compound, symmetry, case, functional, remark, result
reaction TiCl4(g) + 3/2 [AlCl3]2(g) + 13/2 H2(g) → Al3Ti(s) + 13 HCl(g), -, -, optB88-vdW//rev-vdW-DF2, "this method missed its lab check, putting depositions too far uphill", "reaction energy without zero-point or thermal corrections 15.24 eV; thermodynamic driving force as ΔG of reaction at 200 °C, each gas at 1 bar 12.42 eV; thermodynamic driving force as ΔG of reaction at 300 °C, each gas at 1 bar 11.83 eV; thermodynamic driving force as ΔG of reaction at 400 °C, each gas at 1 bar 11.26 eV"
gaseous C4F5 (SMILES F[C]1C(F)=C(F)C1(F)F), -, -, ωB97M-V//ωB97X-D3(BJ), not checked against measurements, adiabatic IP 8.00 eV
gaseous C4H2, -, name: butadiyne, r2SCAN-D4//ωB97X-D3(BJ), this method's mean absolute error is over its lab check's limit; the ion is at best metastable, adiabatic electron affinity EA_ad 0.04 eV
gas-phase reaction Zr(OMe)4 + H2O → Zr(OH)(OMe)3 + MeOH, -, -, PBE0-D3(BJ), not checked against measurements; the saddle lies below the separated products; the reactants first form a complex; the barrier from the reactants' complex may be much higher, "one-step activation enthalpy at 298 K relative to the separated reactants -10.1 kJ mol⁻¹; activation entropy at 298 K and 1 bar for a single step, relative to separated reactants -140 J/(mol K)"
"In2O3(111) (bixbyite, Ia-3, fluorinated surface, 3.4 F/nm²)", -, "reaction In(NMe2)* + F* + Ga(NMe2)3(g) → In(NMe2)2* + GaF(NMe2)2(g) at a top In atom (originally bonded to 3 O and 3 F), lateral cell area of 1.78 nm²", r2SCAN+rVV10, not checked against measurements; a state may be metastable, reaction energy of ligand uptake 0.45 eV
atomic H adsorbed on α-quartz SiO2(10-10) with 7.6 vicinal silanols per nm², -, surface coverage 0.76 /nm², ωB97M-V//r2SCAN+rVV10, the same calculation in r2SCAN+rVV10 missed its lab check, ΔE_ads (negative means binding) 0.04 eV; ΔE_ads relative to ½ H2(g) 2.39 eV
reaction MoCp2* → Mo(Cp)* + (Cp)* on Mo/N-terminated β-Mo2N(001), -, -, optB88-vdW//rev-vdW-DF2, the same calculation in rev-vdW-DF2 missed its lab check, activation energy from the adsorbed reactant 0.50 eV
unpassivated (100) surface of germanium with p(2×2)-ordered asymmetric dimers, -, "etch step PF3(g) → F (on 1 Ge) + PF2 (on 1 Ge) (PF3 breaking its P-F bond), periodic slab with a lateral area of 1.28 nm²", r2SCAN+rVV10, -, "dipole change Δμ per cell along the outward surface normal (TS minus starting surface) -0.09 e Å; Hirshfeld charge at the saddle point on the Ge atom taking part in the reaction -0.04 e; Hirshfeld charge at the saddle point on the P atom taking part in the reaction 0.39 e; Hirshfeld charge at the saddle point on the F atom taking part in the reaction -0.17 e; out-of-plane dipole change per cell with the reaction products still adsorbed (relative to the surface before reaction, positive outwards) -0.27 e Å"
a free-standing (100) film of 6 cation layers cut from non-polar orthorhombic (Pbcn) HfO2, -, "indexed on a 4.9 × 5.7 × 5.2 Å cell, at +1.5% biaxial strain, bare", r2SCAN+rVV10, not checked against measurements, average bond length in cation layer 1 from the surface (averaged over both surfaces) 2.009 angstrom; average bond length in cation layer 2 from the surface (averaged over both surfaces) 2.084 angstrom; average bond length in cation layer 3 from the surface (averaged over both surfaces) 2.086 angstrom
gas-phase dissociative electron attachment e⁻ + BCl2(NEtMe) → BCl2 + NEtMe⁻, -, -, r2SCAN-D4//ωB97X-D3(BJ), not checked against measurements, thermodynamic energy threshold E_thr at 0 K 4.42 eV
the gas-phase reaction CH3C(O)NCH2 → CH3CO + CH2N, -, -, r2SCAN+rVV10//PBE0-D3(BJ), not checked against measurements, reaction enthalpy at 298 K 290.1 kJ mol⁻¹
"diamond(100)-(2×1), with one H on each dimer atom", -, "band of the bend of CH bonded to three C (the higher in wavenumber of 2 such; 24 modes per cell), lateral cell size 1.0 nm²", PBEsol, -, intensity-weighted harmonic frequency ΣI_iω_i/ΣI_i 1190 1/cm
amorphous In-Ga-Zn-O (In:Ga:Zn = 1:3:2), -, "14 O atoms (those within 4 Å of the defect) at an O vacancy (charge +2; the missing O was bonded to 1 In and 2 Ga; nearest metals Ga at 2.2 Å, In at 2.6 Å, Ga at 3.0 Å, Zn at 3.4 Å and In at 3.5 Å)", r2SCAN, "not checked against measurements; a learned potential made the glass; includes a lasting rearrangement of the glass; without the cell's charged background, about 0.2 eV higher per unit of positive charge", average defect-induced change in the initial-state O 1s binding energy of the same atoms 0.05 eV
neutral He atom interacting with a neutral Sb atom in vacuum, -, "lowest electronic state found, classical scattering, repulsive part of the potential, Sb projectile on a stationary He target, lab-frame energy", scalar-relativistic r2SCAN, not checked against measurements, nuclear contribution to the stopping cross section at 3142 eV 352 eV Å²; nuclear contribution to the stopping cross section at 9426 eV 523 eV Å²; nuclear contribution to the stopping cross section at 31420 eV 704 eV Å²; nuclear contribution to the stopping cross section at 94261 eV 784 eV Å²
cubic PtAl, P213, -, PBEsol + non-self-consistent spin-orbit coupling on rescaled r2SCAN geometries, not checked against measurements, bulk Sharvin conductance per unit area in the [1-21] direction at 300 K 0.201 ×10¹⁵ S/m²
polar o-Hf0.5Zr0.5O2 with 3.12% of the cations replaced by Ca and 1.56% of the O sites left vacant as compensation, -, "(001) film, -2% biaxial strain, Zr16Hf15CaO63 SQS cell, homogeneous polarization switching with polar and spacer layers interchanged", r2SCAN, the same calculation in r2SCAN+rVV10 missed its lab check; real films switch at far lower fields, "intrinsic Ec from the steepest slope of the path (forward) 10.6 MV/cm; intrinsic coercive field for backward switching, from the steepest slope of the energy path 10.3 MV/cm"